First-principles data

At the r²SCAN level, LiBaBO3 (P21/c) shows a mean on site force constant (Li) of 75 N/m, a mean on site force constant (Ba) of 108 N/m, a mean on site force constant (B) of 614 N/m and a mean on site force constant (O) of 282 N/m.

At the r²SCAN level, MgCo6P4 (P-6m2, no. 187) shows a mean on site force constant (Mg) of 86 N/m, a mean on site force constant (Co) of 204 N/m and a mean on site force constant (P) of 236 N/m.

According to r²SCAN+U, MnOF (C2/m, no. 12) has a mean on site force constant (Mn) of 328 N/m, a mean on site force constant (O) of 242 N/m and a mean on site force constant (F) of 108 N/m.

According to r²SCAN, Mg2HgZnS4 (I-42m, no. 121) has a mean on site force constant (Mg) of 113 N/m, a mean on site force constant (Hg) of 70 N/m, a mean on site force constant (Zn) of 106 N/m and a mean on site force constant (S) of 131 N/m.

At the r²SCAN level, Bi2In4S9 (P-3c1) shows a mean on site force constant (Bi) of 102 N/m, a mean on site force constant (In) of 102 N/m and a mean on site force constant (S) of 97 N/m.

At the r²SCAN+rVV10 level, Al2Se2S (I41md) shows a mean on site force constant (Al) of 186 N/m, a mean on site force constant (Se) of 150 N/m and a mean on site force constant (S) of 135 N/m.

At the r²SCAN+U level, BaFe(SO4)2 (P-1, no. 2) shows a mean on site force constant (Ba) of 80 N/m, a mean on site force constant (Fe) of 158 N/m, a mean on site force constant (S) of 1236 N/m and a mean on site force constant (O) of 359 N/m.

According to r²SCAN+rVV10, BaZnCl4 (Pnna, no. 52) has a mean on site force constant (Ba) of 73 N/m, a mean on site force constant (Zn) of 129 N/m and a mean on site force constant (Cl) of 68 N/m.

At the r²SCAN+rVV10 level, BaCuSb (P6_3/mmc, no. 194) shows a mean on site force constant (Ba) of 62 N/m, a mean on site force constant (Cu) of 59 N/m and a mean on site force constant (Sb) of 102 N/m.

According to r²SCAN, Cu7Ag (P4/mmm, no. 123) has a mean on site force constant (Cu) of 107 N/m and a mean on site force constant (Ag) of 150 N/m.

At the r²SCAN level, Be2SiO4 (R-3) shows a mean on site force constant (Be) of 256 N/m, a mean on site force constant (Si) of 761 N/m and a mean on site force constant (O) of 366 N/m.

According to r²SCAN, ordered Hf0.5Zr0.5O2 (P2_1, no. 4) has a mean on site force constant (Hf) of 355 N/m, a mean on site force constant (Zr) of 345 N/m and a mean on site force constant (O) of 220 N/m.

According to r²SCAN+rVV10, K2Sc2NpS6 (C2/m, no. 12) has a mean on site force constant (K) of 37 N/m, a mean on site force constant (Sc) of 132 N/m, a mean on site force constant (Np) of 231 N/m and a mean on site force constant (S) of 106 N/m.

According to r²SCAN, Na4OsH6 (R-3c, no. 167) has a mean on site force constant (Na) of 45 N/m, a mean on site force constant (Os) of 439 N/m and a mean on site force constant (H) of 74 N/m.

At the r²SCAN+rVV10 level, InSbS3 (Pnma, no. 62) shows a mean on site force constant (In) of 129 N/m, a mean on site force constant (Sb) of 116 N/m and a mean on site force constant (S) of 110 N/m.

According to r²SCAN+rVV10, TlLuSe2 (R-3m, no. 166) has a mean on site force constant (Tl) of 26 N/m, a mean on site force constant (Lu) of 118 N/m and a mean on site force constant (Se) of 90 N/m.